{"formula": "Ta4MoW5", "sg": "#123", "xc": "WC", "density of states within about 0.2 eV of the Fermi energy [states/eV per atom]": 0.514}
{"formula": "V2CuS4", "sg": "#44", "case": "pressure: 10 GPa", "xc": "DFT (r2SCAN)", "density of states within about 0.2 eV of the Fermi energy [states/eV per atom]": 0.573}